DFT results

crystal, symmetry, functional, remark, transverse wave speed cT in a polycrystalline solid [km s⁻¹], Debye temperature ΘD from the average sound velocity [K]
Sr3Co2O6, I4/mmm, DFT-PBEsol, -, 3.491, 495.4
MgZnTl2F6, Fm-3m, DFT-PBEsol, -, 2.150, 299.0
MnNi2Al3, P4/mmm, DFT-PBEsol, -, 3.710, 537.9
AgInGeTeS3, P1, DFT-PBEsol, -, 1.736, 194.8
TiMnSn2O8, Immm, DFT-PBEsol, -, 4.053, 606.8
CsRbPb2I6, Pmn2_1, DFT-r2SCAN, -, 1.110, 103.3
ZrCo2P2, I4/mmm, DFT-PBEsol, -, 3.928, 562.5
Ba2Y2Ag2S2Te3Se, Cm, PET-OMAD-S (machine-learned potential), -, 2.118, 232.7
Fe7Pd, R-3m, DFT-PBEsol, -, 3.045, 445.4
calcium indate (CaIn2O4), P2_1/m, DFT-HSE06, -, 2.739, 377.7
TaNb2Pd6Al3, Cmmm, PET-OMAD-S (machine-learned potential), -, 2.579, 350.4
YSc6InN8, Cmmm, DFT-PBEsol, -, 5.207, 754.4
Y2Hf3TiIr4, C222, PET-OMat-S (machine-learned potential), -, 1.612, 196.0
LiGdPtGe2, I-4m2, DFT-r2SCAN, -, 2.454, 311.0
Li2LuYSe4, P2/m, DFT-PBEsol, -, 2.285, 270.0
Ti2Mn2Al3Ga, I4mm, MACE-MPA-0 (machine-learned potential), -, 3.724, 502.1
Sr4BrCl7, P-43m, PET-OMAD-S (machine-learned potential), -, 2.017, 221.7
AlIn3P3As, Pm, DFT-PBEsol, -, 2.688, 306.8
B5N4Sb, I-4, DFT-PBEsol, -, 6.509, 1072
Ni3CuPt2, C2/m, EAM (force field), -, 2.043, 299.9
Cr8MgGa, P-1, DFT-HSE06, -, 3.765, 548.0
CsNbS3, Amm2, DFT-r2SCAN, doubtful: it relaxed to a cell whose proportions differ from the given one's by over 8%, 1.566, 167.2
MgHfGeO5, Cmc2_1, DFT-PBEsol, -, 3.313, 482.0
SrGaB2S5O, P1, DFT-PBEsol, -, 2.477, 312.0
Bi4Al3GaO12, P-1, DFT-PBEsol, -, 3.231, 481.7
CaAs2O6, C2/m, DFT-r2SCAN, -, 2.677, 358.6
Ca2ReNi2, C2/m, DFT-PBEsol, -, 2.478, 311.6
Sr2Ca2Mg2SbAsP2, Cm, MACE-MPA-0 (machine-learned potential), -, 2.885, 318.2
Cu3Co, Pmmm, DFT-PBEsol, -, 2.728, 408.4
RbKTl2Cu4Te4, C2/m, DFT-PBEsol, -, 1.687, 185.1
Ba2EuCaMg2, I4/mmm, MACE-MPA-0 (machine-learned potential), not the ground state, 1.728, 164.4
Ta2Nb2W4B3C, Cm, PET-OMat-S (machine-learned potential), -, 2.669, 371.7